Relaxed structures from a DFT study of interstitial Si near the interface of SiO2 on Si(001) (model 3)

They can include metastable forms and reference structures, such as a clean host or a free molecule. Learned potentials proposed many of the starting structures, and made any amorphous part.

A periodic cell (H6O69Si134), relaxed in r2SCAN:
209
Lattice="10.8886 0 0 0 10.8886 0 0.5359 0.1607 30.0152" pbc="T T T"
O 2.843 8.213 0.134
O 8.35 2.73 0.227
Si 4.428 4.123 0.616
Si 1.689 7.12 0.585
Si 3.962 9.335 0.612
Si 1.314 1.306 0.696
Si 7.485 7.398 0.747
Si 9.179 9.113 0.721
Si 7.281 1.584 0.751
Si 9.462 3.797 0.82
Si 2.851 5.43 1.826
Si 5.613 8.232 1.924
Si 2.861 0.058 1.952
Si 5.71 2.795 2.039
Si 8.354 5.543 1.954
Si 0.126 8.226 1.951
Si 8.345 10.865 2.063
Si 0.078 2.641 2.158
Si 4.258 6.781 3.24
Si 4.259 1.412 3.309
Si 1.523 4.113 3.301
Si 1.49 9.59 3.33
Si 7.013 4.192 3.385
Si 9.749 6.814 3.361
Si 6.89 9.593 3.379
Si 9.662 1.287 3.496
Si 2.896 8.176 4.61
Si 5.589 0.074 4.727
Si 2.891 2.77 4.675
Si 8.329 2.766 4.735
Si 0.202 5.462 4.716
Si 5.59 5.496 4.714
Si 8.313 8.191 4.673
Si 0.175 10.87 4.797
Si 1.563 6.841 6.045
Si 4.25 9.537 6.01
Si 1.54 1.4 6.062
Si 6.944 1.437 6.093
Si 4.24 4.123 6.071
Si 9.723 4.1 6.07
Si 6.973 6.845 6.074
Si 9.665 9.514 6.094
Si 8.314 0.047 7.419
Si 0.174 2.745 7.438
Si 2.894 5.486 7.446
Si 8.35 5.465 7.412
Si 0.187 8.181 7.413
Si 5.593 8.204 7.426
Si 2.928 10.916 7.357
Si 5.6 2.791 7.46
Si 1.568 9.59 8.716
Si 4.217 1.408 8.763
Si 9.646 1.422 8.792
Si 1.529 4.101 8.799
Si 6.971 4.152 8.818
Si 4.249 6.849 8.83
Si 9.747 6.803 8.788
Si 6.905 9.634 8.779
Si 0.227 0.105 10.044
Si 8.229 8.132 9.995
Si 5.52 0.068 10.155
Si 2.894 2.753 10.164
Si 8.286 2.756 10.189
Si 11.052 5.414 10.175
Si 5.634 5.516 10.206
Si 2.838 8.204 10.16
Si 10.4 8.908 10.721
Si 1.536 1.383 11.527
Si 6.824 1.449 11.526
Si 4.278 4.096 11.543
Si 1.566 6.726 11.524
Si 4.175 9.591 11.528
Si 9.678 4.082 11.555
Si 7.007 6.891 11.661
Si 8.671 8.79 12.335
Si 11.029 2.685 12.87
Si 2.927 5.397 12.91
Si 10.999 7.943 12.861
Si 5.517 8.252 12.886
Si 7.975 10.912 12.919
Si 5.54 2.772 13.005
Si 8.332 5.414 12.966
Si 2.828 10.918 12.952
Si 9.553 1.272 14.064
Si 1.38 9.423 14.11
Si 1.518 4.044 14.243
Si 4.24 6.869 14.24
Si 4.157 1.413 14.401
Si 6.951 4.136 14.373
Si 9.635 6.759 14.394
Si 6.712 9.584 14.41
Si 10.83 10.718 15.387
Si 2.738 8.142 15.53
Si 8.338 2.623 15.557
Si 8.198 8.208 15.646
Si 11.056 5.329 15.653
Si 5.745 5.749 15.674
Si 3.003 2.977 15.758
Si 5.418 10.925 15.83
O 1.032 0.85 16.071
Si 10.071 3.573 16.829
Si 4.191 4.614 16.88
Si 1.748 6.521 16.92
Si 9.359 9.739 16.927
Si 7.208 1.128 16.983
Si 3.848 9.595 16.976
Si 0.803 1.952 17.241
O 2.312 2.565 17.246
Si 6.873 7.139 17.272
O 3.001 5.603 17.455
O 8.296 10.879 17.466
H 2.891 10.419 17.767
O 4.985 3.962 18.144
H 9.67 3.943 18.2
O 1.051 7.189 18.232
O 9.968 8.98 18.249
O 6.764 1.991 18.296
Si 5.316 8.515 18.4
O 11.216 1.135 18.554
Si 6.285 3.406 18.914
O 7.516 4.469 18.918
O 9.531 6.423 18.957
Si 10.591 7.661 18.972
Si 7.95 6.032 19.141
O 5.931 9.81 19.235
O 4.763 7.481 19.561
Si 10.922 1.189 20.138
O 5.813 3.151 20.422
O 9.33 1.125 20.485
O 11.012 8.1 20.471
O 0.658 2.57 20.669
O 7.689 6.335 20.73
Si 5.638 10.384 20.729
O 4.675 0.788 20.783
O 0.708 10.741 20.774
O 3.238 2.928 21.061
Si 4.546 7.651 21.162
Si 4.711 2.334 21.268
O 1.575 4.94 21.402
Si 10.939 9.407 21.424
O 7.044 10.838 21.357
O 3.018 7.247 21.5
Si 8.594 0.226 21.629
Si 1.755 3.32 21.58
O 4.9 9.19 21.551
O 9.366 9.694 21.705
O 5.5 6.675 22.019
Si 7.001 6.107 22.186
Si 2.32 6.043 22.324
O 6.993 4.546 22.641
O 5.224 2.504 22.798
O 0.821 9.129 22.806
O 8.729 0.991 23.037
O 1.464 2.819 23.086
O 3.476 5.218 23.103
O 7.714 6.96 23.365
O 1.343 6.649 23.452
Si 6.217 3.496 23.615
H 1.93 3.224 23.825
Si 0.679 8.025 23.974
O 10.027 7.728 24.256
Si 8.105 1.214 24.502
O 7.223 2.571 24.477
Si 3.929 5.12 24.642
O 5.352 4.37 24.668
Si 8.589 7.206 24.702
O 7.21 10.799 24.913
O 2.76 4.209 25.309
O 4.052 6.582 25.307
O 1.364 8.566 25.316
O 9.347 1.431 25.515
O 8.728 5.799 25.509
O 7.971 8.356 25.672
O 5.457 8.832 25.705
H 2.841 10.566 25.796
Si 6.904 9.553 25.913
O 0.781 2.692 26.159
Si 4.564 7.661 26.404
Si 2.168 9.425 26.424
Si 10.178 2.234 26.638
Si 2.059 3.568 26.614
O 9.376 3.606 26.983
Si 8.992 5.185 26.984
O 3.28 8.404 27.057
O 3.147 2.615 27.329
O 5.321 4.152 27.407
O 6.955 10.178 27.414
O 5.431 6.831 27.504
O 1.142 9.984 27.545
O 1.666 4.785 27.59
O 5.407 1.448 27.716
O 10.214 6.031 27.667
O 7.634 5.363 27.835
O 10.373 1.194 27.872
Si 4.601 2.818 28.001
Si 6.048 5.447 28.085
Si 6.183 0.237 28.476
Si 0.606 5.543 28.542
Si 11.057 10.777 28.563
O 9.955 9.739 29.157
O 1.401 6.749 29.27
H 7.733 7.319 29.329
O 5.124 10.205 29.287
O 7.243 0.941 29.465
O 4.453 3.109 29.59
O 10.936 4.471 29.604
H 2.368 2.403 29.71
O 5.781 5.371 29.689
O 0.979 0.351 29.88

A periodic cell (H6O69Si134), relaxed in r2SCAN:
209
Lattice="10.8886 0 0 0 10.8886 0 0.5359 0.1607 30.0152" pbc="T T T"
O 2.814 8.194 0.139
O 8.32 2.707 0.233
Si 4.399 4.108 0.626
Si 1.659 7.104 0.595
Si 3.934 9.316 0.615
Si 1.284 1.282 0.704
Si 9.142 9.101 0.732
Si 7.251 1.565 0.765
Si 9.432 3.777 0.823
Si 7.454 7.381 0.756
Si 2.822 5.415 1.839
Si 5.579 8.209 1.932
Si 2.83 0.036 1.956
Si 5.679 2.775 2.048
Si 8.321 5.521 1.959
Si 0.093 8.213 1.958
Si 8.306 10.847 2.087
Si 0.044 2.615 2.162
Si 4.226 1.387 3.308
Si 1.489 4.085 3.3
Si 4.224 6.766 3.256
Si 1.463 9.566 3.339
Si 6.988 4.164 3.397
Si 9.717 6.794 3.36
Si 6.843 9.569 3.394
Si 9.629 1.273 3.514
Si 2.858 8.153 4.634
Si 5.528 0.045 4.738
Si 2.862 2.745 4.673
Si 0.164 5.431 4.707
Si 5.562 5.472 4.719
Si 8.28 8.168 4.675
Si 8.294 2.742 4.764
Si 0.149 10.849 4.801
Si 1.522 6.793 6.045
Si 1.51 1.383 6.07
Si 6.893 1.391 6.094
Si 4.211 4.098 6.074
Si 9.69 4.096 6.09
Si 6.933 6.828 6.083
Si 4.191 9.522 6.052
Si 9.632 9.497 6.092
Si 2.858 0.044 7.448
Si 5.567 2.751 7.447
Si 8.304 5.443 7.421
Si 2.865 5.466 7.438
Si 10.984 8.118 7.423
Si 5.558 8.191 7.431
Si 8.262 10.861 7.445
Si 0.19 2.737 7.471
Si 9.559 1.449 8.743
Si 1.557 9.427 8.719
Si 4.215 1.409 8.817
Si 1.541 4.101 8.837
Si 6.946 4.099 8.811
Si 4.223 6.823 8.823
Si 9.643 6.777 8.823
Si 6.9 9.526 8.838
Si 1.002 0.857 9.397
Si 10.174 10.053 9.414
Si 2.96 2.817 10.238
Si 8.27 2.751 10.229
Si 11.027 5.425 10.159
Si 5.599 5.46 10.17
Si 8.215 8.081 10.185
Si 2.859 8.166 10.217
Si 5.546 10.934 10.159
Si 1.497 6.761 11.538
Si 4.201 9.591 11.543
Si 1.62 1.444 11.58
Si 6.868 1.396 11.565
Si 4.3 4.144 11.585
Si 9.682 4.096 11.563
Si 6.919 6.768 11.576
Si 9.54 9.411 11.568
Si 5.571 8.216 12.844
Si 8.204 10.851 12.835
Si 11.055 2.713 12.879
Si 8.32 5.441 12.949
Si 2.913 5.465 12.925
Si 10.968 8.077 12.855
Si 5.58 2.783 13.018
Si 2.866 10.918 12.974
Si 9.601 1.311 14.086
Si 1.429 9.437 14.144
Si 1.565 4.056 14.25
Si 4.27 6.905 14.247
Si 6.884 9.524 14.279
Si 4.213 1.413 14.402
Si 6.983 4.151 14.386
Si 9.665 6.786 14.354
Si 10.885 10.751 15.403
Si 8.392 2.668 15.568
Si 11.104 5.387 15.619
Si 2.805 8.187 15.558
Si 5.766 5.761 15.674
Si 8.268 8.196 15.662
Si 5.585 10.904 15.704
Si 3.05 2.971 15.776
O 1.073 0.887 16.101
Si 10.123 3.64 16.819
Si 4.22 4.628 16.888
Si 1.791 6.562 16.921
Si 3.998 9.644 16.919
Si 9.412 9.755 16.931
Si 7.273 1.143 16.956
Si 0.835 1.998 17.258
O 2.35 2.596 17.271
Si 6.913 7.134 17.271
O 3.017 5.608 17.448
O 8.352 10.898 17.468
H 3.1 10.579 17.654
O 5.011 3.998 18.163
H 9.723 4.013 18.188
O 1.078 7.197 18.24
O 6.752 1.987 18.253
O 10.003 8.99 18.258
Si 5.378 8.538 18.399
O 11.207 1.183 18.558
Si 6.31 3.4 18.905
O 7.554 4.451 18.914
O 9.556 6.43 18.962
Si 10.617 7.666 18.979
Si 7.979 6.018 19.141
O 5.997 9.813 19.256
O 4.768 7.512 19.538
Si 10.921 1.209 20.146
O 5.847 3.124 20.412
O 9.329 1.149 20.5
O 11.032 8.101 20.481
O 0.667 2.579 20.686
O 7.708 6.315 20.729
Si 5.654 10.392 20.737
O 4.671 0.783 20.767
O 0.701 10.749 20.763
O 3.256 2.945 21.026
Si 4.556 7.66 21.145
Si 4.72 2.331 21.249
O 1.588 4.947 21.403
Si 10.934 9.416 21.419
O 7.038 10.876 21.391
O 3.029 7.253 21.486
O 4.914 9.193 21.55
Si 8.598 0.237 21.637
Si 1.781 3.329 21.576
O 9.354 9.695 21.673
O 5.508 6.672 21.988
Si 7.004 6.1 22.18
Si 2.329 6.056 22.32
O 6.981 4.542 22.644
O 5.213 2.502 22.785
O 0.795 9.149 22.815
O 8.755 0.97 23.06
O 1.52 2.815 23.082
O 3.479 5.233 23.109
O 1.344 6.669 23.437
O 7.709 6.955 23.362
Si 6.205 3.487 23.611
H 1.969 3.234 23.825
Si 0.668 8.033 23.973
O 10.021 7.714 24.263
Si 8.097 1.201 24.509
O 7.214 2.557 24.462
Si 3.92 5.114 24.65
O 5.336 4.35 24.672
Si 8.578 7.2 24.705
O 7.193 10.791 24.915
O 2.74 4.211 25.31
O 4.048 6.571 25.322
O 1.356 8.569 25.313
O 9.325 1.421 25.536
O 8.706 5.793 25.515
O 7.957 8.351 25.67
O 5.441 8.824 25.717
H 2.822 10.569 25.83
Si 6.888 9.546 25.918
O 0.76 2.687 26.161
Si 4.55 7.654 26.421
Si 2.148 9.418 26.438
Si 2.04 3.562 26.614
Si 10.161 2.228 26.651
O 9.356 3.599 26.99
Si 8.971 5.178 26.991
O 3.26 8.393 27.067
O 3.131 2.608 27.322
O 5.304 4.144 27.416
O 6.938 10.172 27.419
O 5.413 6.825 27.524
O 1.644 4.774 27.597
O 1.105 9.958 27.554
O 5.386 1.438 27.729
O 10.195 6.023 27.671
O 7.614 5.356 27.844
O 10.361 1.188 27.884
Si 4.579 2.81 28.006
Si 6.028 5.438 28.099
Si 6.158 0.221 28.485
Si 0.582 5.527 28.549
Si 11.027 10.759 28.572
O 9.914 9.735 29.168
O 1.374 6.731 29.28
H 7.701 7.308 29.338
O 5.098 10.183 29.288
O 7.216 0.916 29.481
O 4.418 3.103 29.593
O 10.904 4.453 29.606
H 2.337 2.38 29.72
O 5.76 5.354 29.703
O 0.956 0.322 29.887

A periodic cell (H6O69Si134, charge -1, net moment 1 μB), relaxed in r2SCAN:
209
Lattice="10.8886 0 0 0 10.8886 0 0.5359 0.1607 30.0152" pbc="T T T"
O 2.818 8.212 0.131
O 8.324 2.736 0.229
Si 4.392 4.133 0.631
Si 1.657 7.128 0.595
Si 3.933 9.335 0.623
Si 1.27 1.306 0.698
Si 9.126 9.131 0.724
Si 7.253 1.593 0.762
Si 9.433 3.806 0.832
Si 7.443 7.408 0.753
Si 2.819 5.439 1.843
Si 2.816 0.063 1.94
Si 5.577 8.236 1.945
Si 0.087 8.26 1.932
Si 5.677 2.799 2.038
Si 8.318 5.556 1.961
Si 8.293 10.872 2.09
Si 0.043 2.644 2.168
Si 4.206 1.419 3.279
Si 1.484 4.123 3.309
Si 4.222 6.788 3.267
Si 9.702 6.871 3.344
Si 1.456 9.596 3.334
Si 6.982 4.191 3.389
Si 6.827 9.606 3.41
Si 9.623 1.297 3.514
Si 2.853 8.183 4.638
Si 5.484 0.083 4.725
Si 2.867 2.77 4.666
Si 0.162 5.524 4.671
Si 5.564 5.493 4.725
Si 8.27 8.216 4.704
Si 8.295 2.776 4.755
Si 0.147 10.876 4.806
Si 9.722 4.159 6.026
Si 1.553 1.373 6.061
Si 6.877 1.416 6.066
Si 4.213 4.11 6.077
Si 1.524 6.837 6.066
Si 6.932 6.847 6.096
Si 4.185 9.532 6.062
Si 9.661 9.519 6.125
Si 0.254 2.824 7.339
Si 8.31 5.445 7.415
Si 2.868 5.473 7.449
Si 5.556 8.2 7.445
Si 2.854 10.887 7.446
Si 8.23 10.896 7.391
Si 5.556 2.76 7.452
Si 0.135 8.149 7.454
Si 9.048 2.181 8.003
Si 4.207 1.375 8.792
Si 1.534 4.088 8.828
Si 6.945 4.103 8.808
Si 4.217 6.829 8.83
Si 9.666 6.777 8.801
Si 1.507 9.503 8.807
Si 6.932 9.561 8.844
Si 9.045 0.502 9.735
Si 8.309 8.138 10.146
Si 2.884 2.715 10.186
Si 11.025 5.41 10.159
Si 5.576 5.462 10.168
Si 2.847 8.169 10.187
Si 5.541 10.931 10.173
Si 8.22 2.748 10.262
Si 0.262 10.742 10.329
Si 1.507 6.74 11.535
Si 6.969 6.786 11.54
Si 4.201 9.568 11.54
Si 1.569 1.337 11.575
Si 6.853 1.377 11.602
Si 4.252 4.076 11.555
Si 9.704 4.051 11.557
Si 9.675 9.39 11.584
Si 5.596 8.198 12.83
Si 8.237 10.804 12.803
Si 11.071 2.674 12.887
Si 2.91 5.423 12.907
Si 8.319 5.404 12.929
Si 10.969 7.975 12.911
Si 5.517 2.751 13.035
Si 2.876 10.887 12.997
Si 9.602 1.273 14.082
Si 1.435 9.383 14.149
Si 4.287 6.867 14.217
Si 1.573 4.024 14.255
Si 6.906 9.502 14.274
Si 4.198 1.374 14.441
Si 6.96 4.12 14.36
Si 9.66 6.703 14.389
Si 10.891 10.71 15.395
Si 8.376 2.635 15.543
Si 2.82 8.137 15.548
Si 11.104 5.327 15.647
Si 5.767 5.729 15.666
Si 8.27 8.154 15.661
Si 5.597 10.869 15.706
Si 3.049 2.936 15.794
O 1.078 0.834 16.117
Si 10.104 3.582 16.82
Si 4.225 4.596 16.887
Si 1.799 6.523 16.924
Si 4.006 9.602 16.908
Si 9.414 9.721 16.921
Si 7.279 1.112 16.95
Si 0.823 1.957 17.255
O 2.328 2.577 17.287
Si 6.91 7.107 17.269
O 3.026 5.574 17.465
O 8.364 10.872 17.469
H 3.101 10.526 17.65
H 9.705 3.94 18.195
O 5.025 3.976 18.168
O 1.088 7.173 18.244
O 6.772 1.963 18.257
O 10.006 8.966 18.261
Si 5.381 8.514 18.394
O 11.214 1.15 18.571
Si 6.323 3.375 18.903
O 7.563 4.43 18.939
O 9.563 6.406 18.973
Si 10.623 7.644 18.975
Si 7.98 6.003 19.135
O 5.995 9.79 19.264
O 4.762 7.497 19.543
Si 10.919 1.19 20.149
O 5.853 3.095 20.412
O 9.326 1.13 20.5
O 11.033 8.085 20.482
O 0.66 2.562 20.698
O 7.704 6.318 20.726
Si 5.651 10.373 20.739
O 4.667 0.764 20.78
O 0.7 10.737 20.781
O 3.254 2.931 21.019
Si 4.548 7.647 21.143
Si 4.718 2.316 21.246
O 1.584 4.934 21.403
Si 10.932 9.399 21.419
O 7.034 10.858 21.398
O 3.02 7.246 21.49
Si 8.595 0.221 21.637
Si 1.78 3.314 21.574
O 4.908 9.178 21.558
O 9.353 9.68 21.683
O 5.498 6.658 21.991
Si 6.999 6.098 22.171
Si 2.32 6.047 22.318
O 6.982 4.538 22.636
O 5.201 2.505 22.785
O 0.795 9.135 22.818
O 8.753 0.967 23.054
O 1.531 2.807 23.086
O 3.473 5.229 23.108
O 1.333 6.654 23.439
O 7.695 6.955 23.361
Si 6.2 3.49 23.603
H 1.98 3.235 23.822
Si 0.66 8.02 23.974
O 10.009 7.711 24.255
Si 8.095 1.206 24.501
O 7.208 2.559 24.454
Si 3.92 5.121 24.647
O 5.34 4.362 24.665
Si 8.565 7.204 24.701
O 7.19 10.797 24.909
O 2.745 4.216 25.309
O 4.042 6.582 25.314
O 1.339 8.553 25.321
O 9.322 1.435 25.525
O 8.698 5.801 25.515
O 7.95 8.361 25.665
O 5.436 8.835 25.712
H 2.795 10.566 25.809
Si 6.883 9.557 25.918
O 0.756 2.704 26.149
Si 4.544 7.665 26.414
Si 2.131 9.418 26.436
Si 10.158 2.244 26.64
Si 2.035 3.576 26.613
O 9.352 3.613 26.982
Si 8.967 5.192 26.993
O 3.254 8.404 27.059
O 3.122 2.621 27.323
O 5.295 4.155 27.411
O 6.932 10.192 27.412
O 5.409 6.834 27.511
O 1.634 4.793 27.585
O 1.094 9.969 27.551
O 5.373 1.451 27.734
O 10.189 6.038 27.669
O 7.606 5.364 27.838
O 10.358 1.205 27.868
Si 4.569 2.825 28.013
Si 6.021 5.449 28.097
Si 6.159 0.24 28.489
Si 0.579 5.546 28.551
Si 11.013 10.777 28.568
O 9.889 9.763 29.152
O 1.379 6.75 29.271
H 7.68 7.335 29.335
O 5.109 10.195 29.292
O 7.224 0.947 29.466
O 4.403 3.129 29.593
O 10.904 4.471 29.603
H 2.315 2.397 29.7
O 5.751 5.374 29.696
O 0.934 0.348 29.88

A periodic cell (H6O69Si134, charge -1, net moment 1 μB), relaxed in r2SCAN:
209
Lattice="10.8886 0 0 0 10.8886 0 0.5359 0.1607 30.0152" pbc="T T T"
O 2.791 8.2 0.128
O 8.292 2.718 0.225
Si 4.372 4.12 0.632
Si 1.635 7.114 0.597
Si 3.909 9.322 0.615
Si 1.256 1.285 0.697
Si 7.428 7.394 0.749
Si 9.112 9.114 0.731
Si 7.224 1.577 0.766
Si 9.408 3.785 0.819
Si 2.795 5.426 1.843
Si 2.795 0.042 1.947
Si 5.554 8.219 1.931
Si 5.649 2.784 2.049
Si 8.3 5.537 1.95
Si 0.067 8.228 1.951
Si 8.271 10.857 2.09
Si 10.907 2.619 2.153
Si 4.176 1.398 3.297
Si 1.459 4.09 3.297
Si 4.201 6.779 3.26
Si 1.431 9.578 3.344
Si 6.96 4.187 3.383
Si 9.69 6.816 3.356
Si 6.807 9.579 3.401
Si 9.604 1.281 3.512
Si 2.824 8.157 4.638
Si 5.456 0.047 4.725
Si 2.831 2.757 4.682
Si 8.26 2.759 4.741
Si 0.14 5.447 4.692
Si 5.542 5.488 4.722
Si 8.264 8.194 4.683
Si 0.116 10.859 4.812
Si 6.818 1.419 6.033
Si 1.501 6.788 6.046
Si 1.476 1.395 6.081
Si 4.188 4.112 6.073
Si 9.658 4.117 6.064
Si 6.915 6.85 6.082
Si 4.14 9.523 6.074
Si 9.598 9.529 6.123
Si 8.191 0.079 7.367
Si 0.134 2.783 7.42
Si 5.541 2.767 7.444
Si 2.863 5.474 7.449
Si 8.288 5.463 7.426
Si 10.998 8.143 7.41
Si 5.545 8.2 7.45
Si 2.817 10.923 7.443
Si 9.516 1.524 8.682
Si 1.513 9.464 8.749
Si 4.203 1.381 8.791
Si 1.508 4.097 8.808
Si 6.934 4.111 8.809
Si 4.241 6.805 8.848
Si 9.677 6.783 8.797
Si 6.916 9.581 8.797
Si 10.143 10.303 9.244
Si 8.312 8.179 10.107
Si 2.891 2.751 10.164
Si 8.27 2.779 10.198
Si 11.038 5.431 10.165
Si 5.614 5.453 10.184
Si 2.859 8.185 10.198
Si 5.548 10.932 10.161
Si 0.921 10.251 10.977
Si 6.89 1.403 11.542
Si 1.517 6.767 11.539
Si 6.989 6.808 11.541
Si 1.636 1.438 11.641
Si 4.27 4.091 11.553
Si 9.691 4.101 11.556
Si 9.642 9.434 11.573
Si 4.202 9.6 11.552
Si 5.609 8.22 12.817
Si 8.25 10.868 12.804
Si 11.066 2.736 12.895
Si 2.925 5.447 12.907
Si 8.351 5.461 12.942
Si 10.981 8.031 12.909
Si 2.947 0.074 13.044
Si 5.597 2.775 13.002
Si 9.636 1.304 14.092
Si 1.476 9.426 14.134
Si 4.306 6.893 14.216
Si 1.594 4.054 14.269
Si 6.944 9.513 14.253
Si 7.012 4.155 14.357
Si 9.703 6.734 14.414
Si 4.301 1.413 14.463
Si 10.929 10.728 15.395
Si 2.837 8.164 15.547
Si 8.414 2.664 15.561
Si 11.136 5.352 15.672
Si 5.794 5.752 15.657
Si 8.304 8.183 15.667
Si 5.67 10.882 15.717
Si 3.088 2.965 15.793
O 1.111 0.862 16.108
Si 10.147 3.599 16.842
Si 4.254 4.628 16.887
Si 1.831 6.55 16.939
Si 4.046 9.624 16.892
Si 9.456 9.743 16.929
Si 7.332 1.13 16.968
Si 0.867 1.969 17.262
O 2.376 2.582 17.285
Si 6.936 7.126 17.265
O 3.065 5.609 17.478
O 8.43 10.907 17.493
H 3.161 10.571 17.628
O 5.059 3.991 18.157
H 9.746 3.954 18.217
O 6.803 1.975 18.269
O 1.125 7.189 18.267
O 10.045 8.98 18.264
Si 5.401 8.525 18.389
O 0.374 1.148 18.573
Si 6.35 3.391 18.903
O 7.59 4.445 18.938
O 9.587 6.423 18.977
Si 10.652 7.657 18.985
Si 8.005 6.019 19.136
O 6.018 9.797 19.261
O 4.769 7.513 19.536
Si 10.944 1.194 20.148
O 5.869 3.115 20.409
O 9.349 1.135 20.495
O 11.05 8.094 20.496
O 0.674 2.572 20.693
O 7.722 6.327 20.728
Si 5.667 10.384 20.732
O 4.685 0.777 20.767
O 0.718 10.744 20.795
O 3.269 2.941 21.011
Si 4.559 7.66 21.137
Si 4.734 2.328 21.236
O 1.601 4.943 21.391
Si 10.944 9.408 21.431
O 7.049 10.871 21.391
O 3.032 7.258 21.491
Si 8.609 0.232 21.631
Si 1.796 3.324 21.566
O 4.923 9.191 21.553
O 9.364 9.689 21.683
O 5.508 6.665 21.979
Si 7.007 6.106 22.169
Si 2.331 6.055 22.312
O 6.987 4.548 22.64
O 5.212 2.51 22.779
O 0.795 9.142 22.835
O 8.758 0.974 23.052
O 1.545 2.816 23.077
O 3.48 5.235 23.108
O 1.336 6.654 23.429
O 7.696 6.964 23.361
Si 6.205 3.495 23.603
H 1.998 3.237 23.815
Si 0.661 8.013 23.978
O 10.013 7.695 24.265
Si 8.094 1.204 24.498
O 7.213 2.562 24.454
Si 3.92 5.118 24.648
O 5.338 4.357 24.666
Si 8.563 7.202 24.705
O 7.186 10.796 24.904
O 2.74 4.215 25.308
O 4.04 6.577 25.32
O 1.347 8.533 25.327
O 9.319 1.422 25.527
O 8.676 5.796 25.517
O 7.953 8.364 25.666
O 5.435 8.826 25.708
H 2.786 10.56 25.815
Si 6.879 9.556 25.913
O 0.747 2.698 26.147
Si 4.544 7.659 26.418
Si 2.128 9.407 26.44
Si 10.151 2.233 26.642
Si 2.025 3.572 26.608
O 9.342 3.601 26.979
Si 8.952 5.179 26.991
O 3.257 8.401 27.066
O 3.109 2.614 27.32
O 5.279 4.151 27.413
O 6.917 10.188 27.41
O 5.409 6.829 27.516
O 1.079 9.948 27.547
O 1.623 4.786 27.584
O 5.359 1.446 27.73
O 10.175 6.028 27.662
O 7.596 5.345 27.845
O 10.354 1.191 27.87
Si 4.554 2.818 28.011
Si 6.011 5.439 28.102
Si 6.136 0.229 28.486
Si 0.561 5.532 28.547
Si 11.004 10.757 28.567
O 9.88 9.746 29.159
O 1.353 6.735 29.276
H 7.674 7.327 29.328
O 5.078 10.185 29.281
O 7.195 0.928 29.475
O 4.387 3.119 29.592
O 10.877 4.451 29.59
H 2.306 2.377 29.704
O 5.737 5.361 29.701
O 0.936 0.319 29.875
